Computed values

DFT-r2SCAN gives the (101) monoclinic NaCa<sub>3</sub>Gd<sub>4</sub>Ti<sub>3</sub>Ta<sub>4</sub>NbO<sub>28</sub> surface in No. 10 a surface energy of 1.27 J/m².

DFT-r2SCAN predicts that orthorhombic SiB<sub>4</sub>O<sub>8</sub> in No. 32 has a shear modulus of 121 GPa and a Young's modulus of 285 GPa.

r2SCAN+rVV10 predicts that CuHg2AlTe4 in Pmn21 has a magnetic moment of 0.00 μB per atom.

optB86b-vdW predicts that orthorhombic SOF<sub>2</sub> in No. 19 has a magnetic moment of 0.00 μB per atom.

r2SCAN+D4 predicts that the (0001) trigonal Zr<sub>2</sub>CI<sub>2</sub> surface in No. 156 has a surface energy of 0.12 J/m².

B3LYP gives orthorhombic Li<sub>2</sub>MgAlBTe<sub>5</sub> in No. 20 a static dielectric constant of 8.0.

r2SCAN+rVV10 gives triclinic CsLiBe<sub>2</sub>I<sub>3</sub>BrCl<sub>2</sub> in No. 1 a formation energy of -1.40 eV per atom.

DFT-PBEsol predicts that the (113) tetragonal HfPd<sub>2</sub>Ag<sub>3</sub> surface in No. 123 has a work function of 4.58 eV.

strained cells' levels (r2SCAN, without spin-orbit coupling) gives rhombohedral InGaO<sub>3</sub> in No. 148 (temperature: 300, bands: hse06, carriers: electrons, doping: 19) an electrons' deformation potential of 7.5 eV.

r2SCAN+rVV10 predicts that NaAgIn2Se4 in R-3m has a shear modulus of 27 GPa and a Young's modulus of 70 GPa.

DFT-r2SCAN predicts that CrN2 in P63/mmc has a lattice thermal conductivity in its best direction at 300 K by the Boltzmann equation in r2SCAN of 203.99 W/(m K).

DFT-r2SCAN gives NaCl-type GeAs a bulk modulus of 84 GPa.